Simulation summary

With DD-RSH-CAM, we obtain for AcCuOTe [P4/nmm] (+2% biaxial strain in the (001) plane, other dimensions held) a theoretical direct gap Eg,dir of 2.725 eV.
With MACE-MPA-0 (machine-learned potential), we obtain for HfNbSi₂C₄ [P3m1, #156] (-2.25% biaxial strain in the (0001) plane, other dimensions held) an E(ε) − E(0) of 14.98 meV atom⁻¹ and an average in-plane stress (tensile positive) of -8.681 GPa.
Calculations on Mn₂FeB₂ [Cmmm, #65] with PET-OMat-S (machine-learned potential) yield an enthalpy of formation of -0.4 eV per atom.
With DFT-HSE06, we obtain for TaAl [P4/nmm, #129] a theoretical bandgap energy of 0.0 eV. Measurements on TaAl (phase not stated) find a band gap of 0 eV (metallic, no gap).
With MACE-MPA-0 (machine-learned potential), we obtain for Cs₂MoOBr₅ [I4mm, #107] a lowest zone-center optical phonon frequency (negative if imaginary) of -26.83 cm^-1.
Calculations on Ba₂GeS₄ [Ama2, #40] with DFT-r2SCAN yield a static relative permittivity of 11.
With DFT-PBEsol, we obtain for Ti₂HfMoC₄ [P2/m, #10] (on the lattice of Ti2WMoC4) an electronic density of states near the Fermi level (within about 0.2 eV) of 0.339 states/eV per atom.
With DFT-PBEsol, we obtain for Rh₂CuNi₃ [Cmmm, #65] (remark: without LO-TO splitting) a maximum zone-center phonon frequency (no LO-TO splitting) of 294 cm^-1.
Calculations on ZnAsSe₂S [P1̄, #2] (on the lattice of ZnPSe2S) with r2SCAN+D3(BJ) (remark: without LO-TO splitting) yield a maximum zone-center phonon frequency (no LO-TO splitting) of 420 cm^-1.
Calculations on Sc₂GaAl₃ [R3̄m, #166] with PET-MAD-S 1.6 (machine-learned potential) yield an elastic stiffness constant C44 of 77.21 GPa, a Poisson's ratio νH in the Hill approximation of 0.202, a longitudinal sound speed in the polycrystalline material of 7.172 km s⁻¹, a S-wave velocity of the polycrystalline material of 4.385 km s⁻¹ and a Debye temperature derived from elastic moduli of 555.6 K.
Calculations on Au10CoNi [I4/mmm] with DFT-r2SCAN (remark: not the ground state) yield a net magnetization of 0.2 Bohr magnetons per atom.
With DFT-PBEsol, we obtain for VB2 [R-3m] (on the lattice of WB2) a lowest zone-center optical phonon frequency (negative if imaginary) of 244.5 cm^-1.